When D019 Fe3Ga (P63/mmc) (+1.6% uniaxial strain along [0001], other dimensions held) is calculated with HSE06, the density of states within about 0.2 eV of the Fermi energy is 0.398 states/eV per atom, the spin polarization near the Fermi level is -29.16 % and the largest local magnetic moment (spin contribution) is 3.102 Bohr magnetons. When unstrained Fe3Ga (Fm-3m) is measured, the ordered moment is 1.5 μB (for Fe, 298 K, site A).
We ran HSE06 on monoclinic ordered Zn0.25Cd0.75S0.25Se0.5Te0.25 (Cm, no. 8) (+2% [010] uniaxial strain) and found that its computed E_gap is 1.45 eV.